DFT results

| Formula | Symmetry | Case | experiment | Functional | Remark | Result |
|---|---|---|---|---|---|---|
| O3-KCrS$_2$ | - | (0001) plane strained biaxially by -3.6% | - | DFT (LDA) | - | net magnetization 0.8 μB per atom |
| MnTe | Cmcm, orthorhombic | uniaxial strain ε = -1.2% along [010] | unstrained MnTe (NiAs type, P63/mmc): ordered moment 5 μB (for Mn) | DFT-PBEsol | - | electronic DOS in a window of about ±0.4 eV centered on the Fermi energy 0.715 states/eV per atom; maximum site-projected spin moment 3.415 μB; E$_{strain}$ 0.765 meV/atom; uniaxial normal stress (compression negative) -0.795 GPa |
| B$_3$PAsSb | Imm2, orthorhombic | - | - | DFT (LDA) | - | bulk elastic modulus 140 GPa |
| MgSn$_3$Zn$_2$O$_6$ | P3m1, trigonal | - | - | DFT (r2SCAN) | - | orientationally averaged effective hole mass (harmonic average) 1.105 m0 |
| Ba2SmFe3O7 | Fmm2 | - | - | PBE+U | - | cell length a 7.841 Å; b lattice parameter 8.119 Å; lattice parameter c 23.73 Å |
| Ni2AgAl | Fm-3m | on the lattice of Ni2GaAl | - | PET-OMat-S (machine-learned potential) | - | lowest zone-center optical phonon frequency (negative if imaginary) 198.9 cm^-1 |
| Ga$_6$PN$_5$ | P31m, trigonal | (0001) plane strained biaxially by +1% | - | HSE06@PBE | - | calculated band gap 2.4 eV |
| Ge$_7$Si | P3m1, trigonal | - | - | GFN1-xTB (tight binding) | doubtful: the gap is so narrow that the bands may be crossed or inverted | calculated smallest direct gap 0.100 eV |
| Al3B5N8 | Pmm2 | at 6 GPa | - | rev-vdW-DF2 | - | V/N 9 A^3/atom |
| Ge$_3$Hf$_3$N$_8$ | P$\bar{6}$, hexagonal | at a pressure of 10 GPa | - | HSEsol | - | calculated band gap 2.1 eV |
| tetragonal SiS$_2$ | - | - | - | r²SCAN+D3(BJ) | - | lowest zone-center optical phonon frequency (negative if imaginary) 130.2 cm^-1 |
| CoNi$_7$SiGe$_7$ | Cm, monoclinic | (100) plane strained biaxially by +2.25% | - | DFT-PBEsol | - | longest Ni bond length in the first coordination shell 2.925 Å; strain perpendicular to the (100) plane -2.376 % |